Simulation summary

Q: What does ωB97M-V//r2SCAN+rVV10 give for the reaction MoOCl4 → MoOCl3* + Cl* on dehydrated a-SiO2 (1.4 free OH nm⁻², strained and exposed Si) (1.45 nm² cell) (remark: not checked against measurements; one patch of a glass that a learned potential made; the slab has a lower form)?
A: The reaction energy (from the separated reactants to the adsorbed products) is -3.06 eV.

Q: What does RPBE//rev-vdW-DF2 give for H loss from cyclo[C(CHCH)CH(O)CHCHCHCH]* to the surface, giving cyclo[C(CHC)CH(O)CHCHCHCH]* + H*, on Ru(10-11) (remark: not checked against measurements)?
A: The reaction energy (each species adsorbed separately) is -0.42 eV.

Q: What does optB88-vdW//rev-vdW-DF2 give for the reaction Al(Me-amd)* → Al* + Me-amd* on Al/Sc-terminated Al3Sc(111) (Me-amd: N,N'-dimethylacetamidinate) (remark: this method puts whole depositions too far uphill)?
A: The reaction energy (each species adsorbed separately) is -0.12 eV.

Task: estimate the rev-vdW-DF2 result for CH3CHCH* → CH3CCH* + H* on Hf/N-terminated HfN(100) (remark: not checked against measurements; the program warned about an electronic state).
Answer: reaction energy (each species adsorbed separately) 0.38 eV

Task: estimate the r2SCAN+rVV10 result for the reaction Mo(C6H6)2 → C12H11Mo* + H* (by C-H scission) at a full inhibitor layer of acetylacetone (enol) (bound by Hacac → C5H7O2* + ½ H2; 3.3 per nm²), less one molecule per cell, on bare Mo(110) (1.54 nm² cell) (remark: not checked against measurements; a spectator ligand has slipped on or left its metal; a structure isn't fully relaxed).
Answer: reaction energy (from the separated reactants to the adsorbed products) 0.02 eV

Task: estimate the HSE06-D3(BJ)//r2SCAN+rVV10 result for the reaction H* + H* → H2(g) (recombinative desorption) at the two atoms of one dimer (Si-H and Si-H) on otherwise clean Si(001)-2×1, with one Sb atom just under the site (2.36 nm² cell) (remark: not checked against measurements).
Answer: reaction energy (to the separated products) 2.12 eV, reaction energy (to the adsorbed products, before desorption) 2.03 eV and desorption energy of the gaseous product 0.10 eV

Task: estimate the optB88-vdW//r2SCAN+rVV10 result for the reaction N-H* + Hf(MeCp)2Me2 → N-Hf(MeCp)2Me* + CH4 (Hf(MeCp)2Me2 = dimethylbis(methylcyclopentadienyl)hafnium) at a full inhibitor layer of acetylacetone (enol) (bound by Hacac + NH2* → C5H7O2* + NH3; 3.4 per nm²), less one molecule per cell, on amorphous Si3N4 with 4.3 NH2 and 4.3 NH per nm² (1.16 nm² cell) (remark: not checked against measurements; a spectator ligand has slipped on or left its metal; its edge-sharing tetrahedra may be unusually reactive; one patch of a glass that a learned potential made; the slab has a lower form).
Answer: reaction energy (from the separated reactants to the adsorbed products) 0.73 eV

Q: What does RPBE//rev-vdW-DF2 give for the reaction Co(Me-amd)2* → Co(CH3NC(CH2)NCH3)(Me-amd)* + H* on Si-terminated CoSi2(111) (Me-amd: N,N'-dimethylacetamidinate) (remark: this method puts whole depositions too far uphill)?
A: The reaction energy (each species adsorbed separately) is 0.05 eV.

Q: What does r2SCAN+rVV10//rev-vdW-DF2 give for the loss of one H atom from adsorbed CH2CHCHCH2 to the Ir(111) surface, leaving CH2CHCCH2* and H* (remark: not checked against measurements)?
A: The reaction energy (each species adsorbed separately) is -0.42 eV.

Q: What does optB88-vdW//r2SCAN+rVV10 give for the reaction [C2H5O]* + MoO2Cl2 → Cl* + [C2H5O]MoO2Cl at a full inhibitor layer of ethanol (bound by EtOH + OH* → C2H5O* + H2O; 3.4 per nm²), less one molecule per cell, on a-WO3 surface (4.1 OH nm⁻²) representing the native oxide of tungsten (1.46 nm² cell) (remark: not checked against measurements; one patch of a glass that a learned potential made)?
A: The reaction energy (from the separated reactants to the adsorbed products) is -0.54 eV and the reaction energy (from the separated reactants to the separated products) is 0.37 eV.

Task: estimate the rev-vdW-DF2 result for CH2C(ads) → CHC(ads) + H(ads) on Si-terminated NiSi2(111) (remark: not checked against measurements).
Answer: reaction energy (each species adsorbed separately) 0.66 eV

Task: estimate the rev-vdW-DF2//r2SCAN+rVV10 result for the reaction O-H* + MoO2Cl2 → O-MoO2Cl* + HCl on H/O/TiN(111) with a full O layer on the next-layer N sites and an H:O ratio of 1:3, H sitting on O (0.93 nm² cell) (remark: not checked against measurements).
Answer: reaction energy (from the separated reactants to the adsorbed products) -0.69 eV, reaction energy (from the separated reactants to the separated products) -0.23 eV and desorption energy of the gaseous product 0.47 eV

Task: estimate the rev-vdW-DF2//r2SCAN+rVV10 result for the reaction PH2* → PH* + H* (decomposition of an adsorbed fragment; the group's H moves to a surface C atom that is two bonds from its site) at two neighbouring atoms of a step's edge (C-PH2 and bare C) on otherwise H-covered 4H-SiC(0001) with bilayer steps (2.62 nm² cell) (remark: not checked against measurements).
Answer: reaction energy -1.06 eV

Q: What does optB88-vdW//r2SCAN+rVV10 give for the reaction IMe → C5H7N2* + H* (by C-H scission; IMe = 1,3-dimethylimidazol-2-ylidene) on clean copper (111) surface (0.88 nm² cell) (remark: not checked against measurements)?
A: The reaction energy (from the separated reactants to the adsorbed products) is -1.08 eV.

Task: estimate the optB88-vdW//rev-vdW-DF2 result for the dissociation of CH2OH* into CH2* and OH* on Mo/N-terminated β-Mo2N(001) (remark: not checked against measurements; the program warned about an electronic state).
Answer: reaction energy (each species adsorbed separately) -0.98 eV

Q: What does rev-vdW-DF2//r2SCAN+rVV10 give for the reaction MoCl5 → MoCl4* + Cl* at a full inhibitor layer of bis(dimethylamino)dimethylsilane (bound by SiMe2(NMe2)2 + H* → SiC4H12N* + C2H7N; 1.7 per nm²) on amorphous HfO2 surface with an OH density of 6.7 nm⁻² (1.19 nm² cell) (remark: not checked against measurements; a surface atom is drawn up, over an unknown barrier; one patch of a glass that a learned potential made)?
A: The reaction energy (from the separated reactants to the adsorbed products) is -1.79 eV.

Task: estimate the HSE06-D3(BJ)//r2SCAN+rVV10 result for the reaction O-H* + MoO2Cl2 → O-MoO2Cl* + HCl at a full inhibitor layer of butylphosphonic acid (bound by BuPO3H2 + OH* → PC4H10O3* + H2O; 3.4 per nm²), less one molecule per cell, on amorphous MoO3 slab with a surface OH density of 4.1 per nm², modeling the native oxide on molybdenum (1.46 nm² cell) (remark: not checked against measurements; one patch of a glass that a learned potential made; the reference layer relaxed to a lower form).
Answer: reaction energy (from the separated reactants to the separated products) 0.02 eV

Q: What does ωB97M-V//r2SCAN+rVV10 give for the reaction Cl* + H* → HCl(g) (recombinative desorption) with one atom from each of two neighbouring top atoms that aren't dimerised (GeH-Cl and GeH-H) on otherwise H-covered Si(001)-2×1, with its top two layers of Ge (2.36 nm² cell) (remark: not checked against measurements)?
A: The reaction energy (to the separated products) is 0.53 eV.

Q: What does RPBE//rev-vdW-DF2 give for the reaction CHNH* → HCN* + H* on Co/Si-terminated CoSi(100) (remark: not checked against measurements)?
A: The reaction energy (each species adsorbed separately) is 0.59 eV.

Task: estimate the RPBE//r2SCAN+rVV10 result for the reaction 2 Bi (top layer) → Bi2(g) + a dimer vacancy (desorption of a group V dimer) at the two atoms of one dimer (bare Bi and bare Bi) on clean Si(001)-2×1, strained by +3.0% in its plane, with its top layer of Bi (2.51 nm² cell) (remark: not checked against measurements; for the first to leave a perfect terrace; its electronic state is in doubt).
Answer: reaction energy (to the separated products) 3.07 eV

Task: estimate the r2SCAN+rVV10//rev-vdW-DF2 result for the reaction Ir(Me-amd)* → Ir* + Me-amd* on Al/Ir-terminated IrAl(110) (Me-amd: N,N'-dimethylacetamidinate) (remark: this method puts whole depositions too far uphill).
Answer: reaction energy (each species adsorbed separately) 0.09 eV

Task: estimate the HSE06-D3(BJ)//r2SCAN+rVV10 result for the reaction [C2H5O]* + HfCl4 → Cl* + [C2H5O]HfCl3 at a full inhibitor layer of ethanol (bound by EtOH + OH* → C2H5O* + H2O; 5.6 per nm²) on Cu2O(100) with 5.6 bridging OH per nm² (a model of copper's native oxide) (1.43 nm² cell) (remark: not checked against measurements; other bonds change too; the separated products may be too high).
Answer: reaction energy (from the separated reactants to the separated products) -0.68 eV

Task: estimate the r2SCAN+rVV10 result for the etch step (*Si)(*SiF)2SiF + H(g) → (*SiF)2SiHF + *Si• (H• breaking the Si-Si back bond) on Si(110) with a monolayer of F (one on each outermost Si atom) (1.25 nm² cell) (remark: not checked against measurements).
Answer: reaction energy (from the separated reactants to the product) -0.99 eV

Task: estimate the optB88-vdW//rev-vdW-DF2 result for the reaction TaBr* + H* → Ta* + HBr* on N-terminated ε-TaN(10-11) (remark: this method puts whole depositions too far uphill).
Answer: reaction energy (each species adsorbed separately) 3.17 eV

Q: What does r2SCAN+rVV10//rev-vdW-DF2 give for fluorine loss from adsorbed SiClF2 (SiClF2* → SiClF* + F*) on the Ni/Si-terminated NiSi(010) slab with bulk axes b < a < c (remark: not checked against measurements)?
A: The reaction energy (each species adsorbed separately) is -0.67 eV.

Task: estimate the r2SCAN+rVV10//rev-vdW-DF2 result for the reaction CH2CH* → CH2C* + H* on Si-terminated PtSi(011) (axes b < a < c) (remark: not checked against measurements; the surface itself rearranges).
Answer: reaction energy (each species adsorbed separately) 0.73 eV

Task: estimate the r2SCAN+rVV10 result for the reaction Si-O + H2O → Si-OH + H-O of one molecule with one Si-O bond in amorphous phase of HfSiO4 (mean over 3 typical bonds) (remark: this method missed its lab check on reaction energies; a learned potential made the glass; the search is unsure in glasses with a metal; at some sites the attacked bond doesn't fully break).
Answer: reaction energy (from the free gas and the empty glass, negative if favourable) 0.12 eV

Q: What does r2SCAN+rVV10//rev-vdW-DF2 give for RuCl3(ads) → RuCl2(ads) + Cl(ads) on Al-terminated RuAl(100) (remark: this method puts whole depositions too far uphill; a bond is so stretched that an adsorbate may be little more than its pieces)?
A: The reaction energy (each species adsorbed separately) is -0.52 eV.

Q: What does HSE06-D3(BJ)//r2SCAN+rVV10 give for the reaction [C4H9O]* + Ru(tmm)(CO)3 → [C4H9O]Ru(tmm)(CO)2* + CO (Ru(tmm)(CO)3 = tricarbonyl(trimethylenemethane)ruthenium) at a full inhibitor layer of butanal (bound by butanal + H* → C4H9O*; 3.0 per nm²), less one molecule per cell, on hydroxylated monoclinic ZrO2(-111) with 4.5 bridging OH nm⁻² (1.33 nm² cell) (remark: not checked against measurements; the separated products may be too high)?
A: The reaction energy (from the separated reactants to the separated products) is 1.18 eV.

Q: What does RPBE//rev-vdW-DF2 give for CHNH(ads) → HCN(ads) + H(ads) on Si-terminated Mo5Si3(110) (remark: not checked against measurements)?
A: The reaction energy (each species adsorbed separately) is 0.20 eV.

Q: What does rev-vdW-DF2 give for the decomposition of adsorbed SiF3CH3 to adsorbed SiF2CH3 and adsorbed F on silicon-terminated tetragonal MoSi2(112) with 14.5 preadsorbed fluorine atoms per square nanometer (1.24 nm² cell) (remark: not checked against measurements; the surface itself rearranges; the layer rearranges into a lower form than its reference; an adsorbed state may be short-lived; the layer rearranges into a higher form than its reference, and a lower one may exist; the layer has a lower arrangement that the search missed; may include a further rebuilding of the surface)?
A: The reaction energy (each species adsorbed separately) is 1.31 eV.

Q: What does optB88-vdW//rev-vdW-DF2 give for CH3C(O)2CHC(CH3)O* dissociation into CH3C(CH)O* and CH3C(O)O* on Rh(111) (remark: not checked against measurements)?
A: The reaction energy (each species adsorbed separately) is -1.41 eV.